According to PW91, lead cadmium sulfide (PbCdS₂) (R3m, no. 160) (at 6 GPa) has an electron effective mass m* of 0.61 m0.
According to non-SCC DFTB+LJ (tight binding), h-BN (P63/mmc) (-2% biaxial strain in the (0001) plane) (remark: doubtful) has a mh* (harmonic average over directions) of 0.876 m0.
According to DFT-PBE, Zr2Ag (I4/mmm) has a DOS within ~0.2 eV of EF of 0.628 states/eV per atom and a ⟨vF⟩ of 4.152 10⁵ m/s.
At the DFT-PBEsol level, cobalt niobium oxide (CoNbO₄) (Cmmm, no. 65) shows a calculated VBM–CBM gap of 0.00 eV.